First-principles data

| formula | symmetry | case | theory | remark | result |
|---|---|---|---|---|---|
| monoclinic ZrO2 | P21/c | Sr on Zr's site next to Ta on Zr's site, charge -2, spin 1/2, about C1 symmetry, nucleus: O with 3 Zr at 2.07 to 2.36 Å and 1 Ta at 2.27 Å, 2.27 Å from the atom with the most spin | DD-PBE0 on HSE06 geometries | the sign means little, as η is near 1 | ¹⁷O quadrupolar coupling constant C<sub>Q</sub> -1.23 MHz |
| beta-Ga2O3 | C2/m | Ca on Ga's site next to Zn on Ga's site, charge -1, spin 1/2, on the Ga site with 4 O at a mean 1.84 Å and the Ga site with 6 O at a mean 2.00 Å, about C1 symmetry, nucleus: O with 3 Ga at 1.87 to 2.00 Å, 2.5 Å from the atom with the most spin | r2SCAN on HSE06 geometries | - | ¹⁷O quadrupolar coupling constant C<sub>Q</sub> 2.90 MHz; Voronoi atomic spin population ρ 0.155 electrons |
| monoclinic HfO2 | P21/c | Sc on Hf's site next to Ti on Hf's site, charge 0, spin 1/2, about C1 symmetry, nucleus: O with 2 Hf at 2.04 to 2.05 Å and 1 Sc at 2.12 Å, 2.7 Å from the atom with the most spin | r2SCAN on HSE06 geometries | a lower, rearranged state exists | ¹⁷O quadrupolar coupling constant C<sub>Q</sub> 1.32 MHz; Voronoi atomic spin population ρ 0.080 electrons |
| bixbyite In<sub>2</sub>O<sub>3</sub> | - | silicon–zinc complex (Si<sub>In</sub>–Zn<sub>In</sub>), charge +1, spin 1/2, on the In site with 6 O at a mean 2.19 Å and the In site with 6 O at a mean 2.19 Å, about C1 symmetry, nucleus: O with 1 Si at 1.65 Å and 1 In at 2.33 Å, 2.23 Å from the atom with the most spin | r2SCAN on HSE06 geometries | a lower, rearranged state exists | ¹⁷O quadrupolar coupling constant C<sub>Q</sub> 6.68 MHz; Voronoi atomic spin population ρ 0.410 electrons |
| A-type La<sub>2</sub>O<sub>3</sub> | - | zirconium substituting for lanthanum, charge 0, spin 1/2, about Cs symmetry, nucleus: O with 1 Zr at 2.15 Å and 3 La at 2.32 to 2.37 Å, 2.15 Å from the atom with the most spin | DD-PBE0 on HSE06 geometries | this charge is never the stable one; the sign means little, as η is near 1 | ¹⁷O quadrupolar coupling constant C<sub>Q</sub> -1.22 MHz |
| quartz-type GeO<sub>2</sub> | - | yttrium substituting for germanium, charge +2, spin 3/2, about C1 symmetry, nucleus: O with 1 Ge at 1.82 Å and 1 Y at 2.39 Å, 2.9 Å from the atom with the most spin | r2SCAN on HSE06 geometries | a lower, rearranged state exists; a state with opposed spins is lower; the ground state is unsure | ¹⁷O quadrupolar coupling constant C<sub>Q</sub> -12.7 MHz; Voronoi atomic spin population ρ 0.864 electrons |
| alpha-Al<sub>2</sub>O<sub>3</sub> | #167 | carbon–zinc complex (C<sub>Al</sub>–Zn<sub>Al</sub>), charge +3, spin 3/2, about C3 symmetry, nucleus: O with 3 Al at 1.86 to 1.94 Å, with the most spin, mean of 3 alike | r2SCAN on HSE06 geometries | a state with opposed spins is lower; the ground state is unsure | ¹⁷O quadrupolar coupling constant C<sub>Q</sub> -11.8 MHz; Voronoi atomic spin population ρ 0.709 electrons |
| B4 ZnO | - | aluminum–copper complex (Al<sub>Zn</sub>–Cu<sub>Zn</sub>), charge +1, spin 1/2, about Cs symmetry, nucleus: O with 1 Cu at 1.93 Å and 3 Zn at 1.97 to 1.99 Å, 1.93 Å from the atom with the most spin, mean of 2 alike | r2SCAN on HSE06 geometries | - | ¹⁷O quadrupolar coupling constant C<sub>Q</sub> -1.25 MHz; Voronoi atomic spin population ρ 0.073 electrons |
| HfSiO4 | I41/amd | F on O's site next to a vacancy of O, charge 0, spin 1/2, about Cs symmetry, nucleus: O with 1 Si at 1.63 Å and 2 Hf at 2.12 to 2.25 Å, 3.03 Å from the atom with the most spin, mean of 2 alike | r2SCAN on HSE06 geometries | this charge is never the stable one; the sign means little, as η is near 1 | ¹⁷O quadrupolar coupling constant C<sub>Q</sub> -2.70 MHz |
| quartz (SiO<sub>2</sub>) | #154 | nitrogen–sodium complex (N<sub>O</sub>–Na<sub>i</sub>), charge -1, spin 1/2, about C1 symmetry, nucleus: O with 2 Si at 1.59 to 1.71 Å, 1.71 Å from the atom with the most spin | r2SCAN on HSE06 geometries | this charge is never the stable one | ¹⁷O quadrupolar coupling constant C<sub>Q</sub> -4.29 MHz; Voronoi atomic spin population ρ 0.138 electrons |
| tetragonal SrTiO<sub>3</sub> | - | platinum substituting for titanium, charge -1, spin 1/2, about C1 symmetry, nucleus: O with 1 Ti at 1.92 Å, 1 Pt at 2.00 Å and 4 Sr at 2.62 to 2.90 Å, 2.0 Å from the atom with the most spin | r2SCAN on HSE06 geometries | some of the distortion may be the host's own | ¹⁷O quadrupolar coupling constant C<sub>Q</sub> -6.02 MHz; Voronoi atomic spin population ρ 0.009 electrons |
| periclase (MgO) | - | gallium–titanium complex (Ga<sub>Mg</sub>–Ti<sub>Mg</sub>), charge 0, spin 1/2, about C2v symmetry, nucleus: O with 5 Mg at 2.01 to 2.16 Å and 1 Ga at 2.24 Å, 3.5 Å from the atom with the most spin, mean of 2 alike | r2SCAN on HSE06 geometries | this charge is never the stable one | ¹⁷O quadrupolar coupling constant C<sub>Q</sub> 0.64 MHz; Voronoi atomic spin population ρ -0.005 electrons |
| monoclinic InGaZnO<sub>4</sub> | #10 | nitrogen–tungsten complex (N<sub>O</sub>–W<sub>In</sub>), Ga and Zn ordered in rows, charge +1, spin 1/2, on the In site with 6 O at a mean 2.19 Å and the O site with 1 Ga and 3 In at a mean 2.15 Å, about Cs symmetry, nucleus: O with 1 W at 2.02 Å, 1 Zn at 2.04 Å and 2 In at 2.22 to 2.23 Å, 2.02 Å from the atom with the most spin, mean of 2 alike | PBEsol on HSE06 geometries | sensitive to the k-mesh; the sign means little, as η is near 1 | ¹⁷O quadrupolar coupling constant C<sub>Q</sub> -0.88 MHz |
| rutile TiO2 | P42/mnm | Co on Ti's site, charge -1, spin 2, about D2h symmetry, nucleus: O with 2 Ti at 1.93 to 1.94 Å and 1 Co at 1.97 Å, 1.97 Å from the atom with the most spin, mean of 2 alike | r2SCAN on HSE06 geometries | the ground state is unsure | ¹⁷O quadrupolar coupling constant C<sub>Q</sub> -2.46 MHz; Voronoi atomic spin population ρ 0.138 electrons |
| C-type Y<sub>2</sub>O<sub>3</sub> | - | antimony substituting for yttrium, charge -3, spin 1/2, on the Y site with 6 O at a mean 2.28 Å, about C2 symmetry, nucleus: O with 3 Y at 2.12 to 2.19 Å, 3.32 Å from the atom with the most spin, mean of 2 alike | PBEsol on HSE06 geometries | this charge is never the stable one; the sign means little, as η is near 1 | ¹⁷O quadrupolar coupling constant C<sub>Q</sub> 1.10 MHz |
| HfZrO<sub>4</sub> | #7 | aluminum–nitrogen complex (Al<sub>Hf</sub>–N<sub>O</sub>), polar orthorhombic phase, Hf and Zr in alternate (001) planes, charge -1, spin 1/2, on the O site with 2 Hf and 1 Zr at a mean 2.11 Å, about C1 symmetry, nucleus: O with 1 Al at 1.99 Å, 1 Hf at 2.01 Å and 1 Zr at 2.14 Å, 2.64 Å from the atom with the most spin | DD-PBE0 on HSE06 geometries | this charge is never the stable one; the sign means little, as η is near 1 | ¹⁷O quadrupolar coupling constant C<sub>Q</sub> -1.56 MHz |
| zircon-type ZrSiO<sub>4</sub> | - | phosphorus substituting for silicon, charge 0, spin 1/2, about Cs symmetry, nucleus: O with 1 Si at 1.61 Å and 2 Zr at 2.19 to 2.21 Å, 2.21 Å from the atom with the most spin, mean of 2 alike | DFT-HSE06 | this charge is never the stable one; the sign means little, as η is near 1 | ¹⁷O quadrupolar coupling constant C<sub>Q</sub> -2.71 MHz; EFG asymmetry parameter η 0.93 |